| compound | symmetry | theory | result |
|---|---|---|---|
| YbCN3H3 | P63/m | r²SCAN | Yb 5d electron count per atom (filled states) 0.9; ytterbium 5d band centre (filled states only, Fermi level at zero) -6.31 eV; Yb 4f electron count per atom (filled states) 13.9; ytterbium 4f band centre (filled states only, Fermi level at zero) -0.15 eV; C 2p electron count per atom (filled states) 1.7; carbon 2p band centre (filled states only, Fermi level at zero) -9.42 eV |
| MgSi | Cmcm | r²SCAN | Si 3p electron count per atom (filled states) 3.6; silicon 3p band centre (filled states only, Fermi level at zero) -3.78 eV |
| Ba2BiTe4 | C2/m | r²SCAN+rVV10 | Ba 5p electron count per atom (filled states) 6.0; barium 5p band centre (filled states only, Fermi level at zero) -13.23 eV; Bi 6s electron count per atom (filled states) 1.9; bismuth 6s band centre (filled states only, Fermi level at zero) -10.76 eV; Bi 6p electron count per atom (filled states) 2.7; Te 5s electron count per atom (filled states) 1.9 |
| VPu2Cl8 | C2/m | r²SCAN+U+rVV10 | Pu 6d electron count per atom (filled states) 1.8; Pu 5f electron count per atom (filled states) 5.2; band center ε_5f − E_VBM of occupied Pu states -0.99 eV; V 3d electron count per atom (filled states) 3.6; band center ε_3d − E_VBM of occupied V states -0.95 eV; Cl 3p electron count per atom (filled states) 5.3 |
| AuMg2Ge | Pmmn | r²SCAN | Au 5d electron count per atom (filled states) 9.8; gold 5d band centre (filled states only, Fermi level at zero) -5.21 eV; Ge 4s electron count per atom (filled states) 1.8; germanium 4s band centre (filled states only, Fermi level at zero) -8.64 eV; Ge 4p electron count per atom (filled states) 3.9; germanium 4p band centre (filled states only, Fermi level at zero) -3.22 eV |
| G-La2Si2O7 | P21/c | r²SCAN | La 5d electron count per atom (filled states) 1.1; band center ε_5d − E_VBM of occupied La states -2.33 eV; La 4f electron count per atom (filled states) 0.2; band center ε_4f − E_VBM of occupied La states -1.36 eV; Si 3p electron count per atom (filled states) 0.9; band center ε_3p − E_VBM of occupied Si states -3.55 eV |
| MnRhVSe4 | P1 | r²SCAN | Se 4p electron count per atom (filled states) 4.6; band center ε_4p − E_VBM of occupied Se states -3.53 eV |
| Zr6GaN4 | Cmcm | r²SCAN | Ga 4s electron count per atom (filled states) 1.1; gallium 4s band centre (filled states only, Fermi level at zero) -7.04 eV; Ga 4p electron count per atom (filled states) 2.4; gallium 4p band centre (filled states only, Fermi level at zero) -2.46 eV; Zr 4d electron count per atom (filled states) 2.7; zirconium 4d band centre (filled states only, Fermi level at zero) -3.20 eV |
| La3IrGe3 | C2/m | r²SCAN | La 5d electron count per atom (filled states) 2.1; lanthanum 5d band centre (filled states only, Fermi level at zero) -2.10 eV; La 4f electron count per atom (filled states) 0.2; lanthanum 4f band centre (filled states only, Fermi level at zero) -1.62 eV; Ir 5d electron count per atom (filled states) 8.0; iridium 5d band centre (filled states only, Fermi level at zero) -2.59 eV |
| Ir4Zr3 | R-3 | r²SCAN | Zr 4d electron count per atom (filled states) 3.0; zirconium 4d band centre (filled states only, Fermi level at zero) -3.21 eV; Ir 5d electron count per atom (filled states) 8.0; iridium 5d band centre (filled states only, Fermi level at zero) -3.02 eV |
| La4Co2Ni | I-42d | r²SCAN | Ni 3d electron count per atom (filled states) 8.9; nickel 3d band centre (filled states only, Fermi level at zero) -1.87 eV |
| NpRb12O7 | R-3 | r²SCAN+rVV10 | O 2p electron count per atom (filled states) 5.0; oxygen 2p band centre (filled states only, Fermi level at zero) -2.85 eV |
| Ti8PdSi2Bi4 | I-42m | r²SCAN | Bi 6s electron count per atom (filled states) 1.7; bismuth 6s band centre (filled states only, Fermi level at zero) -11.66 eV; Bi 6p electron count per atom (filled states) 3.7; bismuth 6p band centre (filled states only, Fermi level at zero) -3.39 eV |
| C11H8FN3O | Pc | r²SCAN+rVV10 | C 2p electron count per atom (filled states) 2.5; band center ε_2p − E_VBM of occupied C states -5.20 eV; H 1s electron count per atom (filled states) 0.6; band center ε_1s − E_VBM of occupied H states -6.22 eV; O 2p electron count per atom (filled states) 4.6; band center ε_2p − E_VBM of occupied O states -3.44 eV |
| SnAlNb4C2 | P-6m2 | r²SCAN | Nb 4d electron count per atom (filled states) 4.2; niobium 4d band centre (filled states only, Fermi level at zero) -3.23 eV; Al 3p electron count per atom (filled states) 2.1; aluminum 3p band centre (filled states only, Fermi level at zero) -2.91 eV; Sn 5s electron count per atom (filled states) 1.3; tin 5s band centre (filled states only, Fermi level at zero) -8.20 eV |
| SnKRbSe2S | P-1 | r²SCAN+rVV10 | Sn 5p electron count per atom (filled states) 2.1; Se 4p electron count per atom (filled states) 4.9; band center ε_4p − E_VBM of occupied Se states -0.88 eV; S 3p electron count per atom (filled states) 4.8; band center ε_3p − E_VBM of occupied S states -2.05 eV |
| Al3CuRh4 | Pmmm | r²SCAN | Rh 4d electron count per atom (filled states) 8.5; rhodium 4d band centre (filled states only, Fermi level at zero) -2.83 eV; Cu 3d electron count per atom (filled states) 9.7; copper 3d band centre (filled states only, Fermi level at zero) -2.45 eV; Al 3p electron count per atom (filled states) 2.0; aluminum 3p band centre (filled states only, Fermi level at zero) -4.23 eV |
| Bi2LaO4At | P4/mmm | r²SCAN | Bi 6p electron count per atom (filled states) 1.5; band center ε_6p − E_VBM of occupied Bi states -4.03 eV; O 2p electron count per atom (filled states) 4.9; band center ε_2p − E_VBM of occupied O states -2.90 eV; At 6p electron count per atom (filled states) 5.4; band center ε_6p − E_VBM of occupied At states -1.59 eV |
| C8H23AgN2O5 | P-1 | r²SCAN+rVV10 | Ag 4d electron count per atom (filled states) 9.8; band center ε_4d − E_VBM of occupied Ag states -1.94 eV; C 2p electron count per atom (filled states) 2.8; band center ε_2p − E_VBM of occupied C states -5.41 eV; O 2p electron count per atom (filled states) 4.9; band center ε_2p − E_VBM of occupied O states -4.29 eV |
| Mg2RuSi | P63/mmc | r²SCAN | Ru 4d electron count per atom (filled states) 7.9; ruthenium 4d band centre (filled states only, Fermi level at zero) -2.20 eV; Si 3p electron count per atom (filled states) 3.3; silicon 3p band centre (filled states only, Fermi level at zero) -3.39 eV |
| Zn4AuAgLa2 | Amm2 | r²SCAN | La 5d electron count per atom (filled states) 2.8; lanthanum 5d band centre (filled states only, Fermi level at zero) -2.22 eV; La 4f electron count per atom (filled states) 0.2; lanthanum 4f band centre (filled states only, Fermi level at zero) -1.64 eV; Ag 4d electron count per atom (filled states) 9.7; silver 4d band centre (filled states only, Fermi level at zero) -5.25 eV |
| CaLa3Zn3 | Cmmm | r²SCAN | La 5d electron count per atom (filled states) 2.8; lanthanum 5d band centre (filled states only, Fermi level at zero) -1.38 eV; La 4f electron count per atom (filled states) 0.1; lanthanum 4f band centre (filled states only, Fermi level at zero) -0.86 eV; Zn 3d electron count per atom (filled states) 9.9; zinc 3d band centre (filled states only, Fermi level at zero) -7.18 eV |
| BaAu6Al2Sn2 | P-1 | r²SCAN | Ba 5p electron count per atom (filled states) 6.0; barium 5p band centre (filled states only, Fermi level at zero) -14.12 eV; Au 5d electron count per atom (filled states) 9.7; gold 5d band centre (filled states only, Fermi level at zero) -5.00 eV; Al 3p electron count per atom (filled states) 2.3; aluminum 3p band centre (filled states only, Fermi level at zero) -3.99 eV |
| AuKCl3 | P21/c | r²SCAN+rVV10 | K 3p electron count per atom (filled states) 6.0; band center ε_3p − E_VBM of occupied K states -12.45 eV; Au 5d electron count per atom (filled states) 9.3; band center ε_5d − E_VBM of occupied Au states -3.23 eV; Cl 3p electron count per atom (filled states) 5.5; band center ε_3p − E_VBM of occupied Cl states -2.74 eV |